Computed values

According to DFT-r2SCAN, an O atom (bonded to 3 In and 1 Zn; 3.62 Å from the defect) at an O vacancy holding two H (charge +2; as one H on metal and a hydroxyl; the missing O was bonded to 2 In and 2 Zn; nearest metals In at 2.0 Å, Zn at 2.2 Å, In at 2.4 Å, Zn at 2.7 Å and Zn at 3.1 Å) in amorphous indium gallium zinc oxide with an atomic ratio of In:Ga:Zn = 3:1:1 (remark: such values missed their lab check; a learned potential made the glass) has a ¹⁷O quadrupolar coupling constant C_Q of -2.01 MHz and an EFG asymmetry parameter η of 0.54. At the r²SCAN+rVV10 level, antipolar orthorhombic (Pbca) ZrO2 with Gd on 3.12% of the cation sites and Ta on 3.12% of the cation sites (stress-free, one quasi-random Zr30GdTaO64 cell) shows a mean Bader charge on Gd atoms of 2.21 e, a mean Bader charge on Zr atoms of 2.69 e, a mean Bader charge on Ta atoms of 3.04 e and a mean Bader charge on O atoms of -1.34 e. According to HSE06 on r²SCAN geometries, an H atom (neighbours Zn at 1.80 Å (which has 3 O), Zn at 1.83 Å (3 O), Zn at 1.99 Å (3 O); nearest O at 2.68 and 2.71 Å; H at 2.27 Å) at an O vacancy holding two H (charge +1; as two H on metals; the missing O was bonded to 1 In and 3 Zn; nearest metals Zn at 1.8 Å, Zn at 1.9 Å, Zn at 2.1 Å, In at 2.6 Å and Ga at 3.2 Å) in amorphous indium gallium zinc oxide with an atomic ratio of In:Ga:Zn = 1:1:4 (remark: a learned potential made the glass; this form is never the stable one in HSE06) has a spin-up minus spin-down s-electron count in the atomic PAW sphere of 0.078 electrons. According to optB88-vdW//rev-vdW-DF2, the reaction CH* → C* + H* on Si-terminated PtSi(011) (axes b < a < c) (remark: the same calculation in rev-vdW-DF2 missed its lab check; the surface itself rearranges) has an activation energy from the adsorbed reactant of 2.11 eV. At the r²SCAN+rVV10 level, initially bare Si0.5Ge0.5(100), with buckled dimers (p(2×2)), after adsorbing 6.5 HF per nm² (1.23 nm² cell) (remark: a rebuilt layer, which a real surface needn't reach; one random arrangement of the alloy) shows a broken back-bond count per simulation cell of 11. At the r²SCAN+rVV10 level, Al_3 on single-layer WS₂ (lowest in energy among the heaped or upright isomers) shows a shortest Al-Al distance in the cluster of 2.54 angstrom, a shortest adsorbate–S(surface) distance of 2.42 angstrom, a cluster net charge from Bader analysis of 0.79 e, a μ_spin(cluster), Hirshfeld of 0.7 μ_B and an E_adh (vs. isolated cluster at its as-adsorbed geometry, positive if bound) of 0.96 eV. At the rev-vdW-DF2 level, the reaction Ni(EtCp)* → Ni* + (EtCp)* on Ni-terminated δ-Ni2Si(100) (axes b < a < c) (remark: this method puts whole depositions too far uphill) shows a ΔE_r (each adsorbed species calculated separately) of 0.35 eV. According to PBEsol (partly with r²SCAN force constants) + T-matrix and Boltzmann transport, the point defect Mg_{C} in 4H-SiC in P6₃mc, no. 186 (polytype 4H, cubic-like (k) C position, uncharged defect, Mg displaced on relaxation to an interstitial-like position next to the vacated site, directional mean) (remark: the same calculation in r2SCAN missed its lab check; from a small supercell, whose images affect the defect strongly) has a k_L (300 K, defect conc. 1e17 cm⁻³) of 423 W/m-K, a κ_lat(300 K) at a defect concentration of 1×10¹⁸ cm⁻³ of 402 W/m-K, a κ_L at 300 K with 1 × 10¹⁹ defects/cm³ of 299 W/m-K and a κ_L at 300 K with 1 × 10²⁰ defects/cm³ of 145 W/m-K. According to r²SCAN+rVV10, α-PbO₂-type TiO₂ with 1 Er and 1 Ta both substituting for Ti per 8 formula units (stress-free C2 structure, lowest-energy arrangement identified) (remark: not checked against measurements; the α-PbO2-type cell is partly reconstructed; the α-PbO2-type cell's phonons weren't tested) has a ⟨Ti–X⟩ bond length of 1.939 angstrom, a Ti effective coordination number of 5.6, a ⟨Ta–X⟩ bond length of 2.071 angstrom, a Ta effective coordination number of 6.7, a ⟨Er–X⟩ bond length of 2.260 angstrom and an Er effective coordination number of 6.9. According to rev-vdW-DF2//r²SCAN+rVV10, the etch step (*O)2(*SiH)SiH + H2O2(g) → (*O)2SiH(OH) + *SiH(OH) (H2O2 breaking the Si-Si dimer bond; O inserted in two of its back bonds) on H-terminated Si(100)-(2×1), one H per dimer atom (cell area 1.18 nm²) (remark: not checked against measurements) has an adsorption energy of the reactant in the initial state, negative when bound of -0.29 eV and a product energy with respect to the separated reactants of -5.70 eV. According to transition-state theory on optB88-vdW//r²SCAN+rVV10, the reaction [C2H3O2]* + Ru(cymene)(chd) → [C2H3O2]Ru(cymene)* + chd (Ru(cymene)(chd) = (1,3-cyclohexadiene)(p-cymene)ruthenium) at a full inhibitor layer of acetic acid (bound by AcOH + NH2* → C2H3O2* + NH3; 4.3 per nm²), less one molecule per cell, on amorphous Si₃N₄ with surface densities of 4.3 NH₂ and 4.3 NH per nm² (at a gas pressure of 10 Pa, in a 1.16 nm² simulation cell) (remark: not checked against measurements; from a constrained structure, not a true saddle; its edge-sharing tetrahedra may be unusually reactive; one patch of a glass that a learned potential made; the slab has a lower form; the true top may be higher; with estimated vibrations) has a log10 of the net turnover frequency in s⁻¹ at 150 °C, neglecting competing reactions of -22.8, a log10 of the net turnover frequency in s⁻¹ at 250 °C, neglecting competing reactions of -18.5 and a log10 of the net turnover frequency in s⁻¹ at 350 °C, neglecting competing reactions of -15.6. According to PBEsol on r²SCAN+rVV10 geometries, a freestanding (111)-oriented film of R3-phase HfO₂ (5 cation layers thick) (indices referred to a 5.1 × 5.1 × 5.1 Å cell, 1 F⁻ adsorbed on the positive surface and as many F substituting for O on the negative surface per 44 Å² cell) (remark: not checked against measurements; it may have no barrier to the lower form; rough, as the bare film leaves this phase; only metastable) has an energy change relative to the clean slab per surface charge pair added, with HF uptake and H₂O release (negative if favourable) of -2.245 eV. At the r²SCAN+rVV10 level, the reaction Mo(C6H6)2 → Mo(C6H6)* + C6H6 on AlN(0001) with 3/4 ML NH₂ and 1/4 ML NH₃ on the top-layer Al atoms (supercell area of 1.00 nm²) (remark: this method missed its lab check on barriers; a lower path may exist; a structure isn't fully relaxed; from a constrained structure, not a true saddle; the polar slab has an unscreened field) shows a ΔE‡ relative to the separated reactants of 1.65 eV. According to B2GP-PLYP-D3(BJ)//ωB97X-D3(BJ), the dissociative attachment process e + NHF₂ → H + NF₂⁻ in the gas phase (remark: not checked against measurements) has a thermochemical onset at 0 K of 1.96 eV. According to HSE06 on r²SCAN+rVV10 geometries, zinc blende GaN with Li on 12.5% of the cation sites and Nb on 12.5% of the cation sites (stress-free, one quasi-random Ga36Li6Nb6N48 cell) (remark: not checked against measurements) has a total energy difference with respect to the wurtzite phase of -45.0 meV per formula unit. According to DFT-HSE06, wurtzite Al0.75Sc0.25N with Ge on 12.5% of the cation sites and compensating vacancies on 4.17% of the cation sites (stress-free, one quasi-random Al28Sc12Ge6N48 cell, single domain) (remark: not checked against measurements) has a C11 of 307 GPa, a C12 of 134 GPa, a C13 of 108 GPa, a C33 of 239 GPa and a C44 of 97 GPa.